First-principles data

| compound | symmetry | system | theory | remark | result |
|---|---|---|---|---|---|
| Al<sub>2</sub>SnSe | I-42d | - | r2SCAN+D3(BJ) | - | volume 27 Å³/atom |
| KZn2AlO4 | I-42m | - | PBEsol | doubtful | hole mass (harmonic mean over directions) 2.546 m_e |
| CoP<sub>2</sub>O<sub>6</sub> | P-31m | in the CoAs<sub>2</sub>O<sub>6</sub> lattice | HSE06 | - | largest spin moment on one atom 2.793 μB |
| Pb<sub>4</sub>S<sub>2</sub>SeTe | P4mm | - | DD-RSH-CAM | - | calculated band gap 0.6 eV |
| Hg<sub>3</sub>Se<sub>2</sub>Te | P3m1 | - | PBEsol | doubtful: two programs disagree under PBEsol | mean lattice thermal conductivity at 300 K 1.103 W/(m K); lattice thermal conductivity across the c axis at 300 K 1.047 W/(m K); lattice thermal conductivity along the c axis at 300 K 1.216 W/(m K); mean lattice thermal conductivity at 300 K with a single isotope of each element 1.106 W/(m K) |
| Si7C | Amm2 | +3.38% shear strain between [100] and [001] | HSE06 | without LO-TO splitting | highest zone-center phonon 652 cm-1 |
| CaIrGe<sub>2</sub> | R-3m | - | HSE12s | - | calculated band gap 0.0 eV |
| Sc<sub>2</sub>InAl<sub>2</sub>N<sub>5</sub> | R-3m | -1.2% equibiaxial strain in (0001) | r2SCAN | - | energy relative to the unstrained cell 5.495 meV/atom; mean in-plane stress, positive in tension -6.865 GPa |